Calculated properties

compound; space group; case; functional; remark; result
wurtzite GaN; P63mc; Mg on Ga's site next to interstitial Be, charge +1, Cs symmetry, local vibrational mode: the 3rd highest of 8, mostly of atoms other than the defect's Be, in a phonon gap; r2SCAN; its lab check passed, but had no case like this; vibrational frequency in the harmonic approximation 510 cm-1
monoclinic gallium oxide; -; W atom occupying a Ga lattice site (WGa), charge +1, spin 1, on the Ga site with 6 O at a mean 2.00 Å, about C1 symmetry, nucleus: Ga with 6 O at 1.91 to 2.14 Å, 3.16 Å from the atom with the most spin; DD-PBE0 on HSE06 geometries; -; "⁶⁹Ga quadrupolar coupling constant C_Q 12.6 MHz; net unpaired spin inside the atomic Voronoi polyhedron 0.009 electrons"
hydrogen interstitial (H_i) in a-In-Al-Zn-O with In:Al:Zn = 3:1:2; -; mean of 6 sites, each with 2 In nearest neighbours; HSE06; "a learned potential made the glass; not checked against measurements; in r2SCAN it would probably ionise first at some sites"; minimum one-step diffusion barrier for H hopping between metal neighbors in the -1 charge state 0.80 eV
α-cristobalite SiO2(101) with 4.9 single silanols per nm²; -; "band of the antisymmetric Si-C stretch of CH3 bonded to Si (mixed with the rock of CH3 bonded to Si; one mode per cell) at the reacting site before the step O-SiMe3* + InMe3 → O-InMe2* + SiMe4 (earlier: SiMe3(NMe2) binds at O-H and loses NMe2 as HNMe2), 1.6 nm² cell"; PBEsol; "such values missed their lab check in r2SCAN+rVV10; less sure, as it couples to atoms that were held"; vibrational frequency in the harmonic approximation 670 cm-1
amorphous In-Ga-Zn-O (In:Ga:Zn = 2:1:2); -; "O atom (of a hydroxyl; neighbours Zn at 1.94 Å (which has 4 O), In at 2.06 Å (5 O); H at 0.987 Å; 0.99 Å from the defect) at interstitial H (charge +1; as a hydroxyl; nearest metals Zn at 2.5 Å, In at 2.7 Å, Zn at 2.7 Å, In at 2.8 Å and In at 3.5 Å)"; LAK ΔSCF on r²SCAN geometries; "a learned potential made the glass; includes a lasting rearrangement of the glass; without the cell's charged background, about 0.2 eV higher per unit of positive charge"; O 1s core-level binding energy shift relative to the O average in the defect-free film 1.64 eV
near-interfacial V_O in an amorphous HfO2/Al2O3 bilayer, both layers amorphous; -; 5.0 Å from interface 1 on the amorphous Al2O3 side; HSE06; "one site in one model; a metastable level; the defect moves or rebonds away from this site; includes a wider rearrangement of the stack; an unsure charge correction; a lower structure may be missing; this method missed its lab check"; thermodynamic transition level ε(+2/+1) relative to the valence band maximum of amorphous HfO2 4.66 eV
diamond cubic Si; Fd-3m; Pt on Si's site next to interstitial F, net spin 0 μB at charge +1 and 1 μB at charge 0, in a metastable form at charge +1; HSE06; such values missed their lab check; "free-to-bound emission linewidth at 0 K (electron capture in charge state +1) 0.11 eV; photoluminescence linewidth at 0 K for recombination of a valence-band hole with the defect in charge state 0 0.11 eV"
cubic Zn4SeS3; P-43m; N atom occupying a Se lattice site (NSe), chemically ordered alloy; r2SCAN; -; Q_Bader(N), q = -1 -1.49 e
gaseous Te(OiPr)2; -; name: diisopropoxotellurium; binary-encounter-Bethe (BEB) theory on Hartree-Fock orbitals with an ωB97M-V threshold; not checked against measurements; "total electron-impact ionization cross section at 70 eV 23.0 Å²; total electron-impact ionization cross section at 100 eV 22.5 Å²; total electron-impact ionization cross section at 200 eV 17.9 Å²; total electron-impact ionization cross section at 500 eV 10.6 Å²; total electron-impact ionization cross section at 1000 eV 6.42 Å²"
a-In-Zn-O (cation ratio In:Zn = 5:1); -; In atom (bonded to 6 O at 2.06 to 2.61 Å), defect-free, melt-quenched sample 4; r2SCAN; "such values missed their lab check, which had only other elements; a learned potential made the glass"; "¹¹⁵In NQCC (C_Q) 149 MHz; EFG asymmetry parameter η 0.82"
antipolar Pbca-Hf0.5Zr0.5O2 with 6.25% of the host cations replaced by aluminum and 6.25% by phosphorus; -; fully relaxed Hf14Zr14Al2P2O64 supercell, one special quasi-random structure; HSE06 on r²SCAN+rVV10 geometries; not checked against measurements; calculated electronic band gap (counting any defect levels) 5.05 eV
amorphous InGaZnO4 cooled from the melt at 270 K/ps; -; metal atom (of those within 4 Å) whose 1s level changes most at an O vacancy (charge +2); HSE06 ΔSCF on r²SCAN geometries; "not checked against measurements; a learned potential made the glass; without the cell's charged background, about 0.2 eV higher per unit of positive charge; some sites include a lasting rearrangement of the glass"; "Zn 2p XPS binding-energy shift from the element's average in the defect-free film (mean over 12 Zn-occupied sites) 0.55 eV; Zn 2p BE shift vs. the defect-free film's Zn mean (lowest of 12 Zn sites) -0.33 eV; Zn 2p BE shift vs. the defect-free film's Zn mean (highest of 12 sites occupied by Zn) 1.01 eV; Zn 2p BE shift vs. the defect-free film's Zn mean (average of the 7 sites with 4 O as bonded neighbors) 0.52 eV"
monoclinic zirconia; -; N atom occupying an O lattice site (NO), O site with 3 Zr ligands, mean bond length 2.09 Å, net spin moment 1 μB when the charge is 0 and 0 μB when it is -1, metastable geometry at charge -1; HISS; "one charge is never the lowest (negative U); this method missed its lab check"; "(−1/0) thermodynamic transition level above the valence band edge 2.75 eV; (−1/0) thermodynamic transition level below the conduction band edge 3.39 eV"
dissociation of adsorbed CHC into adsorbed C2 and H on the Al/Ru-terminated RuAl(110) surface; -; -; rev-vdW-DF2; -; "carbon-hydrogen distance in the activated complex (bond being broken) 1.50 Å; abs(ν_imag) at the TS, rigid slab 942 cm-1; transition-state net Bader charge of the adsorbate -1.41 e; ZPE correction to E_a,fwd -0.16 eV"
RP-structured Ca4Hf3O10; -; (001) epilayer, in-plane strain +2%, space group P21/c, Ruddlesden-Popper prototype axes a ≤ b, monodomain, strain clamped, T = 0 K; r²SCAN+rVV10 with PBEsol's Born charges and ε∞; "not checked against measurements; the Ruddlesden-Popper cell can't hold tilts that may lower it"; "lowest principal static k-value 18.9; median eigenvalue of the static permittivity tensor ε_s 27.8; largest principal static dielectric constant 27.9"
a-Ga-Zn-O (cation ratio Ga:Zn = 1:1); -; Ga atom (bonded to 4 O at 1.82 to 1.92 Å), defect-free, melt-quenched sample 6; r2SCAN; "such values missed their lab check; a learned potential made the glass"; "⁷¹Ga quadrupolar coupling constant C_Q -18.1 MHz; EFG asymmetry parameter η 0.81"
substitutional Pt on the Zr site in amorphous Ni50Zr50; -; mean value over the sites sampled; r2SCAN; "not checked against measurements; a learned potential made the glass; only 2 sites gave a value"; site-substitution energy against elemental bulk Pt and Zr -1.29 eV
hydroxylated monoclinic HfO2(-111), with 2.3 terminal OH and 2.3 bridging OH per nm²; -; "surface O atom (bonded to 3 Hf, and to Ge of the adsorbate; 1.0 Å below the adsorbate-free surface's top heavy atom) beside intact adsorbed GeCl4, coverage 0.76 per nm²"; PBEsol ΔSCF on r²SCAN+rVV10 geometries; "its lab check passed, but had no case like this; at best metastable, as a reacted form is lower"; "O 1s core ionization energy (relative to the vacuum level of the surface with no adsorbate, calibrated using one experimental peak) 535.67 eV; E_B(O 1s) − E_B(substrate O 1s) 0.32 eV"
second transition state in the aqueous cleavage of the Si-N bond of Si(OSiH3)3-NHSiH3 (a cluster model of silicon oxynitride) by OH⁻ with N(CH3)4⁺; -; "3 further explicit waters, etchant at 1 mol/L, its parts already together, associative path; at this point: Si-N breaks and 2 H transfers"; ωB97M-V/SMD//B3LYP-D4; -; "Si–N(leaving group) Wiberg bond index 0.49; IAO partial charge of the central Si 1.81 e; q_IAO(leaving N) -1.03 e"
Si0.5Ge0.5(100)-(2×1), with one H on each dimer atom, then modified (H replaced by Cl: 3.3 per nm²); -; recoil ejection of SiCl from the surface, kick along the outward normal to the group SiCl as a whole, which has 3 Si-Ge bonds to the surface and whose Si lies 1.93 Å below the highest atom, 1.22 nm² cell at 0 K, one trajectory after a recoil of 8.046 eV; r²SCAN molecular dynamics; -; "potential energy change ΔV at 126.7 fs along the trajectory 6.27 eV; potential energy change ΔV at 161.9 fs along the trajectory 6.41 eV; potential energy change ΔV at 205.9 fs along the trajectory 6.63 eV"
Si in place of C close to the boundary between the SiO2 film and the 4H-SiC(1-100) substrate; -; 0.2 Å into the amorphous SiO2 from interface 2, at a site bonded to 1 O + 3 Si, Fermi level at the VBM of 4H-SiC, against Si and graphite; HSE06; "one site in one model; its depth differs with its charge; not checked against measurements"; formation energy for a defect charge of +1 -0.40 eV
the reaction CHCHCHCHCCHCH* → CHCHCCHCH* + C2H2* on Rh(100); -; -; RPBE//rev-vdW-DF2; not checked against measurements; reaction energy relative to isolated adsorbed species, without coadsorbate interactions -0.38 eV
gas-phase abstraction Rh(EtCp)(cod) + OH → Rh(cyclo[CH2CH2CHCHCH2CHCHCH])(EtCp) + H2O; -; cod: 1,5-cyclooctadiene; transition-state theory with Eckart tunneling on PBE0-D3(BJ)//ωB97X-D3(BJ); not checked against measurements; "log10 of the high-pressure-limit rate constant (cm³ molecule⁻¹ s⁻¹) at 100 °C -13.4; log10 of the high-pressure-limit rate constant (cm³ molecule⁻¹ s⁻¹) at 200 °C -13.3; log10 of the high-pressure-limit rate constant (cm³ molecule⁻¹ s⁻¹) at 300 °C -13.2; log10 of the high-pressure-limit rate constant (cm³ molecule⁻¹ s⁻¹) at 400 °C -13.1"
quartz-type germanium dioxide; -; P–Y complex (PGe–YGe), charge +1, spin 1/2, about C1 symmetry, nucleus: Ge with 4 O at 1.74 Å, 4.42 Å from the atom with the most spin; HSE06; "a lower, rearranged state exists; the isotropic part lacks core polarization"; "a_iso(⁷³Ge) 0.78 MHz; ⁷³Ge dipolar hyperfine constant T (A∥ = a_iso + 2T) -0.02 MHz"